DFT results

## Zn₂Sr₄N₂AsP in Pm
r2SCAN results
directionally averaged hole effective mass (harmonic mean): 0.281 m0
enthalpy of mixing ΔH_mix from the P21/m end members Sr₂ZnNAs and Sr₂ZnNP: 1.711 meV/atom